First-principles data

[r2SCAN meta-GGA] sodium hexafluorobismuthate (NaBiF₆) (R3̄): effective hole mass parallel to the ab plane = 28 m₀
[r2SCAN meta-GGA] V2Rh3Ir3 (Pmmm): absorptive part of the interband relative permittivity at 0.5 eV = 40, absorptive part of the interband relative permittivity at 0.75 eV = 61, absorptive part of the interband relative permittivity at 1 eV = 75, absorptive part of the interband relative permittivity at 1.25 eV = 72, absorptive part of the interband relative permittivity at 1.5 eV = 67, absorptive part of the interband relative permittivity at 2 eV = 59
[r2SCAN+rVV10] rubidium silver bismuth arsenide Rb₄Ag₂BiAs (Amm2): main component V_zz of the EFG tensor at Ag = -20.2 ×10²¹ V/m², EFG asymmetry (Ag) = 0.09, main component V_zz of the EFG tensor at Bi = -23.5 ×10²¹ V/m², EFG asymmetry (Bi) = 0.57, magnitude of C_Q(Bi) = 240 MHz, highest ν_NQR(Bi) = 38.9 MHz
[r2SCAN meta-GGA] Ni₄La₂Si₃P (P4mm): La 5d orbital occupancy per atom = 2.4, barycentre of the filled part of the La 5d band referenced to the Fermi energy = -2.95 eV, La 4f orbital occupancy per atom = 0.2, barycentre of the filled part of the La 4f band referenced to the Fermi energy = -2.25 eV, Ni 3d orbital occupancy per atom = 8.9, barycentre of the filled part of the Ni 3d band referenced to the Fermi energy = -2.14 eV
[r2SCAN meta-GGA] Y-Pd-Ag compound Y₃Pd₈Ag (R3m): Y 4d orbital occupancy per atom = 1.9, barycentre of the filled part of the Y 4d band referenced to the Fermi energy = -2.65 eV, Pd 4d orbital occupancy per atom = 9.3, barycentre of the filled part of the Pd 4d band referenced to the Fermi energy = -2.94 eV, Ag 4d orbital occupancy per atom = 9.8, barycentre of the filled part of the Ag 4d band referenced to the Fermi energy = -4.56 eV
[r2SCAN meta-GGA] strontium yttrium silver sulfide SrYAgS₃ (P2₁/m): main component V_zz of the EFG tensor at Y = 2.12 ×10²¹ V/m², EFG asymmetry (Y) = 0.93
[r2SCAN meta-GGA] yttrium aluminum boride YAl₂B₂₈ (P1): Y 4d orbital occupancy per atom = 1.8, occupied Y 4d band center relative to the valence band maximum = -5.28 eV, Al 3p orbital occupancy per atom = 1.3, occupied Al 3p band center relative to the valence band maximum = -8.33 eV, B 2p orbital occupancy per atom = 2.4, occupied B 2p band center relative to the valence band maximum = -5.89 eV
[r2SCAN meta-GGA] La-Ag-In-Al compound La₂Ag₃In₄Al (P4̄m2): DOS(E_F) = 0.44 per eV per atom
[r2SCAN meta-GGA] Mg-Ti-Co compound MgTi₅Co₆ (Immm): Bader volume averaged over Mg sites = 5.1 Å3, Bader volume averaged over Ti sites = 9.9 Å3, Bader volume averaged over Co sites = 17.5 Å3
[r2SCAN meta-GGA] Ti-Fe-Ni compound TiFeNi₆ (P4/mmm): absorptive part of the interband relative permittivity at 0.5 eV = 34, absorptive part of the interband relative permittivity at 0.75 eV = 57, absorptive part of the interband relative permittivity at 1 eV = 50, absorptive part of the interband relative permittivity at 1.25 eV = 50, absorptive part of the interband relative permittivity at 1.5 eV = 48, absorptive part of the interband relative permittivity at 2 eV = 45
[r2SCAN meta-GGA] Ag-In compound AgIn₂ (Cmmm): main component V_zz of the EFG tensor at Ag = 1.63 ×10²¹ V/m², EFG asymmetry (Ag) = 0.09, main component V_zz of the EFG tensor at In = 2.98 ×10²¹ V/m², EFG asymmetry (In) = 0.33, magnitude of C_Q(In) = 55.6 MHz, highest ν_NQR(In) = 9.18 MHz
[r2SCAN meta-GGA] Cs2TmTe3O12 (R-3m) (remark: 4f levels left out): total magnetic moment without the 4f contribution = 1 μB per formula unit, μ₀M (excl. 4f moments) = 0.040 T, Fermi-level spin polarization in percent (4f moments excluded) = -96
[r2SCAN meta-GGA] Y-Pt-Ag compound Y₄Pt₂Ag (R3̄m): reflectivity (450 nm) = 33 %, reflectivity (550 nm) = 41 %, reflectivity (633 nm) = 60 %, reflectivity (650 nm) = 62 %
[r2SCAN+rVV10 shifted to the HSE06 gap] C18H15NO3 (P-1): zero-frequency electronic refractive index = 1.84, ε_inf = 3.38, 589 nm refractive index = 1.92, long-wavelength birefringence = 0.489, optical birefringence at 589 nm = 0.592, Abbe no. = 13
[r2SCAN meta-GGA] calcium ruthenium osmium oxide Ca₂RuOsO₆ (P2₁/m), Os-189 Mossbauer data: Os Mössbauer isomer shift with respect to the ¹⁸⁹Ir source = 0.50 mm/s
[r2SCAN meta-GGA] Ni-Pt compound NiPt (I4/mmm): Ni 3d orbital occupancy per atom = 8.7, barycentre of the filled part of the Ni 3d band referenced to the Fermi energy = -2.13 eV, Pt 5d orbital occupancy per atom = 9.0, barycentre of the filled part of the Pt 5d band referenced to the Fermi energy = -3.60 eV